Calculated properties

We ran DFT (PBEsol) on InAlP2 (P-4m2) and found that its elastic constant C13 is 59.48 GPa, its elastic constant C33 is 107.2 GPa, its elastic constant C44 is 49.60 GPa, its Poisson's ratio (Hill average) is 0.287, its Vickers hardness (empirical estimate) is 5.736 GPa and its longitudinal speed of sound in a polycrystal is 5.847 km/s.

We ran DFT (PBEsol) on AlB2-type YB2 and found that its elastic constant C13 is 86.58 GPa, its elastic constant C33 is 350.5 GPa, its elastic constant C44 is 171.9 GPa, its Poisson's ratio (Hill average) is 0.144, its longitudinal speed of sound in a polycrystal is 8.666 km/s and its transverse speed of sound in a polycrystal is 5.588 km/s.